We ran PBEsol ΔSCF on r²SCAN+rVV10 geometries on a surface Ga atom (bonded to 3 N, and to F of the adsorbate; 0.1 Å below the adsorbate-free surface's top heavy atom) beside intact adsorbed MoF6 on pristine GaN (10-10) facet (surface concentration Γ = 1.01 nm⁻²) (remark: its lab check passed, but had no case like this) and found that its Ga 2p3/2 binding energy shift relative to the substrate peak is 0.42 eV.

We ran LC-ωPBE-D3(BJ)/SMD//B3LYP-D4 with no outer waters and a literature proton hydration energy on the acid ionization [Pt(C<sub>3</sub>H<sub>2</sub>O<sub>4</sub>)(H<sub>2</sub>O)<sub>2</sub>](aq) ⇌ H⁺(aq) + [Pt(C<sub>3</sub>H<sub>2</sub>O<sub>4</sub>)(OH)(H<sub>2</sub>O)]⁻(aq) (ligand, in any protonation state: malonate) (remark: the same calculation in ωB97M-V/SMD missed its lab check; the method's mean absolute error on like measurements is 4.1 log units; a structure keeps a stray imaginary mode) and found that its pKa (25 °C) is 5.9.